First-principles data

Compound & Space group & Theory & Result \\
\hline
triclinic CoTe$_2$I & P$\bar{1}$, no. 2 & r²SCAN+rVV10 & field gradient Vzz (Co) -1.62 ×10²¹ V/m²; field gradient's asymmetry (Co) 0.69; quadrupole coupling size (Co) 16.5 MHz; highest NQR line (Co) 3.36 MHz; field gradient Vzz (I) -42.9 ×10²¹ V/m²; field gradient's asymmetry (I) 0.04 \\
monoclinic KPuVO$_5$ & C2/c, no. 15 & r2SCAN & magnetic moment 0.50 μB per atom \\
tetragonal Sr$_2$LaRh$_4$Sn$_3$ & P$\bar{4}$m2, no. 115 & r2SCAN & quadrupole coupling size (La) 122 MHz; highest NQR line (La) 26.1 MHz \\
orthorhombic BaLaMnO$_4$ & Pnma, no. 62 & r²SCAN+U & magnetic moment 0.00 μB per atom \\
monoclinic Zr$_2$Pt$_4$Zn$_3$ & C2/m, no. 12 & r2SCAN & unscreened plasma energy of free electrons 3.76 eV; least unscreened plasma energy over polarisations 2.61 eV; lowest plasmon 14.23 eV; plasmonic quality −ε1/ε2 at 633 nm 0.01; sunlight absorbed by an opaque piece 44 %; daylight through a 10 nm film 23 % \\
orthorhombic Sc$_6$RuGa$_5$ & Cmmm, no. 65 & r2SCAN & bulk modulus 96 GPa \\
Li2Ge3Br8 & C2/m & r²SCAN+rVV10 & field gradient Vzz (Li) -0.011 ×10²¹ V/m²; field gradient's asymmetry (Li) 0.92; quadrupole coupling size (Li) 0.010 MHz; highest NQR line (Li) 0.006 MHz \\
monoclinic Sr$_2$CuGe$_2$ & C2/m, no. 12 & r2SCAN & interband ε2 (0.5 eV) 15; interband ε2 (0.75 eV) 7.1; interband ε2 (1 eV) 14; interband ε2 (1.25 eV) 14; interband ε2 (1.5 eV) 12; interband ε2 (2 eV) 12 \\
monoclinic LaMg$_3$Rh & P2$_1$/m, no. 11 & r2SCAN & unscreened plasma energy of free electrons 2.90 eV; least unscreened plasma energy over polarisations 2.64 eV; lowest plasmon 11.48 eV; plasmonic quality −ε1/ε2 at 633 nm 0.48; sunlight absorbed by an opaque piece 35 %; daylight through a 10 nm film 27 % \\
orthorhombic ZnRu(NH$_3$)$_4$(NO)(OH)Cl$_4$ & Cmc2$_1$, no. 36 & r²SCAN+rVV10 & formation energy -0.73 eV per atom \\
Ra2GaGeN & P21/m & r²SCAN+rVV10 & mean Bader basin volume (Ra) 32.8 Å³; mean Bader basin volume (Ga) 20.2 Å³; mean Bader basin volume (Ge) 38.1 Å³; mean Bader basin volume (N) 18.9 Å³ \\
monoclinic C$_6$H$_{10}$N$_{18}$O$_4$ & P2$_1$/c, no. 14 & r²SCAN+rVV10 & formation energy 0.07 eV per atom \\
orthorhombic ScOCl & Pmmn, no. 59 & r²SCAN+rVV10 shifted to the HSE06 gap & onset of direct absorption at 1 per μm 6.08 eV; computed onset above band gap 0.08 eV; onset of direct absorption at 10 per μm 6.38 eV; direct absorption at 589 nm 0.00 per μm; efficiency of an ideal solar cell 0.5 μm thick by direct absorption 0.0 % \\
CeGa2 & P6/mmm & r2SCAN & density 6.83 g/cm³ \\
trigonal CsKNaBi & P$\bar{3}$m1, no. 164 & r²SCAN+rVV10 & electron effective mass 0.14 electron masses \\
SrBOF3 & P21/c & r2SCAN & volume 11.6 Å³ per atom \\